{"formula": "Ca5Ga2As6", "sg": "Pbam", "xc": "r²SCAN+SOC", "remark": "The undoped crystal's own electrons and holes change the coefficient by 10 μV/K or more up to 10¹⁹ per cm³ at 600 K and up to 10²⁰ at 900 K, and the second set's often at heavier doping and lower temperature too. Those values, of which some even have their sign reversed, hang on the gap, and on giving electrons and holes the same relaxation time. r2SCAN usually makes a gap too narrow. HSE06 gives these bands a gap of 0.69 eV", "intrinsic conductivity normalised by the relaxation time τ at 300 K [×10¹⁸ per Ω m s]": 0.0027, "intrinsic conductivity normalised by the relaxation time τ at 600 K [×10¹⁸ per Ω m s]": 0.26, "intrinsic conductivity normalised by the relaxation time τ at 900 K [×10¹⁸ per Ω m s]": 1.4}
{"formula": "barium hexafluoroarsenate", "sg": "P1", "case": "p-type conduction", "xc": "r²SCAN+SOC", "remark": "The holes are so heavy that they may hop rather than move in bands, which the calculation assumes", "(PF/τ)_max (300 K) [×10¹⁰ W/(m K² s)]": 2.9, "(PF/τ)_max (600 K) [×10¹⁰ W/(m K² s)]": 2.3, "(PF/τ)_max (900 K) [×10¹⁰ W/(m K² s)]": 2.0}